DFT results

compound	case	functional	remark	result
free-standing HfO2 slab (parent phase: polar orthorhombic Pca21, orientation: (110), cation layers: 7)	polar axis c, bare	r2SCAN+rVV10	not checked against measurements	ECN of cation layer 7 from the higher-vacuum-level face 5.3
slab model of the monoclinic ZrO2 (110) surface (P21/c, free-standing, 16 cation layers)	bare	r2SCAN+rVV10	not checked against measurements	effective coordination number in cation layer 7 from the surface, averaged over both faces 6.7; effective coordination number in cation layer 8 from the surface, averaged over both faces 6.7
free-standing Hf0.5Zr0.5O2 slab (parent phase: polar orthorhombic Pca21, orientation: (001), cation layers: 12)	polar axis c, Hf and Zr in alternate planes, with 1 × (F⁻ added on the positive face and O replaced by F on the negative face) per 26 Å² cell	r2SCAN+rVV10	not checked against measurements	eff. coordination no., cation layer 7 from the positive-polarization side 6.8; eff. coordination no., cation layer 8 from the positive-polarization side 6.8; eff. coordination no., cation layer 9 from the positive-polarization side 6.8; eff. coordination no., cation layer 10 from the positive-polarization side 6.8; eff. coordination no., cation layer 11 from the positive-polarization side 6.7; eff. coordination no., cation layer 12 from the positive-polarization side 5.8